DFT results

When Cs₂PbCl₆ (space group P3̄m1, trigonal) is calculated with GGA-PBEsol, the C33 is 16.15 GPa, the C44 is 2.19 GPa and the Poisson's ratio νH in the Hill approximation is 0.311. We ran PET-OMat-S (machine-learned potential) on Nb₄WSi₃ (space group I4/mcm, tetragonal) and found that its Hill shear modulus is 101.1 GPa, its Hill Young's modulus EH is 258.9 GPa, its C11 is 370.5 GPa, its C12 is 129.9 GPa, its C13 is 107.2 GPa and its C33 is 345.2 GPa.